{"formula": "Mg₂PuCe₆", "sg": "No. 12", "xc": "DFT-r2SCAN", "electronic density of states at the Fermi level N(E_F) [per eV per atom]": 1.29}
{"formula": "CsPtP₂O₈", "sg": "No. 148", "xc": "DFT-r2SCAN", "electronic density of states at the Fermi level N(E_F) [per eV per atom]": 0.28}
{"formula": "Y3Pd3Zn", "sg": "Cmcm", "xc": "DFT-r2SCAN", "electronic density of states at the Fermi level N(E_F) [per eV per atom]": 0.66}
{"formula": "Ga₅Zn₃La₂", "sg": "No. 115", "xc": "DFT-r2SCAN", "electronic density of states at the Fermi level N(E_F) [per eV per atom]": 0.28}
{"formula": "BaPd2Zn5", "sg": "Immm", "xc": "DFT-r2SCAN", "electronic density of states at the Fermi level N(E_F) [per eV per atom]": 0.45}
{"formula": "Al₂GaNi₅", "sg": "No. 139", "xc": "DFT-r2SCAN", "electronic density of states at the Fermi level N(E_F) [per eV per atom]": 0.60}
{"formula": "AlPt₃Pd₆", "sg": "No. 11", "xc": "DFT-r2SCAN", "electronic density of states at the Fermi level N(E_F) [per eV per atom]": 1.07}
{"formula": "Ga₃Rh₈Mn₄Ge", "sg": "No. 166", "xc": "DFT-r2SCAN", "electronic density of states at the Fermi level N(E_F) [per eV per atom]": 0.24}
{"formula": "LaPd2Au", "sg": "R-3m", "xc": "DFT-r2SCAN", "electronic density of states at the Fermi level N(E_F) [per eV per atom]": 0.39}
{"formula": "Au₅Sr₂Ge", "sg": "No. 107", "xc": "DFT-r2SCAN", "electronic density of states at the Fermi level N(E_F) [per eV per atom]": 0.26}
{"formula": "Ta₆MgC₃S₆", "sg": "No. 12", "xc": "DFT-r2SCAN", "electronic density of states at the Fermi level N(E_F) [per eV per atom]": 0.23}
{"formula": "Au8Zn2Ge", "sg": "Cm", "xc": "DFT-r2SCAN", "electronic density of states at the Fermi level N(E_F) [per eV per atom]": 0.25}
{"formula": "Mg3Ag2Au2", "sg": "C2/m", "xc": "DFT-r2SCAN", "electronic density of states at the Fermi level N(E_F) [per eV per atom]": 0.27}
{"formula": "AlMnZnS₄", "sg": "No. 74", "xc": "DFT-r2SCAN", "electronic density of states at the Fermi level N(E_F) [per eV per atom]": 0.23}
{"formula": "Al₂Pd₃NiHf₂", "sg": "No. 156", "xc": "DFT-r2SCAN", "electronic density of states at the Fermi level N(E_F) [per eV per atom]": 0.57}
{"formula": "BiSn₂Zn", "sg": "No. 160", "xc": "r2SCAN+rVV10", "electronic density of states at the Fermi level N(E_F) [per eV per atom]": 0.37}
{"formula": "In₂PtPdLa", "sg": "No. 129", "xc": "DFT-r2SCAN", "electronic density of states at the Fermi level N(E_F) [per eV per atom]": 0.64}
{"formula": "Co₅MnTi₆", "sg": "No. 71", "xc": "DFT-r2SCAN", "electronic density of states at the Fermi level N(E_F) [per eV per atom]": 0.55}
{"formula": "Tb₅Sm₂Nd", "sg": "No. 55", "xc": "DFT-r2SCAN", "electronic density of states at the Fermi level N(E_F) [per eV per atom]": 1.27}
{"formula": "ZnRuSc₂", "sg": "No. 123", "xc": "DFT-r2SCAN", "electronic density of states at the Fermi level N(E_F) [per eV per atom]": 0.57}
{"formula": "AlFe₅Hf₂B₂", "sg": "No. 127", "xc": "DFT-r2SCAN", "electronic density of states at the Fermi level N(E_F) [per eV per atom]": 0.61}
{"formula": "Hf10Ga3Sb3", "sg": "P-62m", "xc": "DFT-r2SCAN", "electronic density of states at the Fermi level N(E_F) [per eV per atom]": 0.44}
{"formula": "Pd₄NbMg₃", "sg": "No. 123", "xc": "DFT-r2SCAN", "electronic density of states at the Fermi level N(E_F) [per eV per atom]": 0.40}
{"formula": "Sc₄Sb₃", "sg": "No. 12", "xc": "DFT-r2SCAN", "electronic density of states at the Fermi level N(E_F) [per eV per atom]": 0.60}
{"formula": "AlGaCu₂Sr", "sg": "No. 129", "xc": "DFT-r2SCAN", "electronic density of states at the Fermi level N(E_F) [per eV per atom]": 0.47}
{"formula": "NbAmCu₂Ra₂O₈", "sg": "No. 123", "xc": "r2SCAN+U", "electronic density of states at the Fermi level N(E_F) [per eV per atom]": 0.11}
{"formula": "In₂Au₄La₃", "sg": "No. 12", "xc": "DFT-r2SCAN", "electronic density of states at the Fermi level N(E_F) [per eV per atom]": 0.65}
{"formula": "Sn₃BaSb₄", "sg": "No. 62", "xc": "r2SCAN+rVV10", "electronic density of states at the Fermi level N(E_F) [per eV per atom]": 0.029}
{"formula": "AlNi₄Si", "sg": "No. 26", "xc": "DFT-r2SCAN", "electronic density of states at the Fermi level N(E_F) [per eV per atom]": 0.34}
{"formula": "Sr2AuZn4Ge3", "sg": "P-4m2", "xc": "DFT-r2SCAN", "electronic density of states at the Fermi level N(E_F) [per eV per atom]": 0.27}
{"formula": "HfInSr₂O₆", "sg": "No. 14", "xc": "DFT-r2SCAN", "electronic density of states at the Fermi level N(E_F) [per eV per atom]": 0.65}
{"formula": "Al₅Ir₂Ca", "sg": "No. 71", "xc": "DFT-r2SCAN", "electronic density of states at the Fermi level N(E_F) [per eV per atom]": 0.42}